{"compound": "Ni3Pd/Ni(111) at −1.3% strain", "method": "RPBE with the computational hydrogen electrode", "η(ORR) [V]": 1.20}
{"compound": "Pt/Rh/Ru(0001) (ε = −0.3%)", "method": "RPBE with the computational hydrogen electrode", "η(ORR) [V]": 0.533, "hydrogen overpotential [V]": 0.13}
{"compound": "Pd₃Cu/Pd(111) (ε = +1.4%)", "method": "RPBE with the computational hydrogen electrode", "η(ORR) [V]": 1.01}